## Mg3AgZn2 (space group P4/mmm)
r²SCAN results
cell volume per atom: 17.6 Å3/atom

## magnesium selenide (MgSe) (space group I-4m2)
r²SCAN results
cell volume per atom: 26.3 Å3/atom